DFT results

At the r²SCAN+rVV10 level, NaTlF2 (P4/nmm) shows a cell volume per atom of 16.6 Å³/atom. According to r²SCAN, Hf2Pt9Sn (P4/mmm) has a cell volume per atom of 16.2 Å³/atom. According to r²SCAN+rVV10, Sr₃GeN (Pm3̄m) has a cell volume per atom of 27.0 Å³/atom. At the r²SCAN+rVV10 level, ordered Ta₅Se₀.₅S₁.₅ (P4mm) shows a cell volume per atom of 17.4 Å³/atom.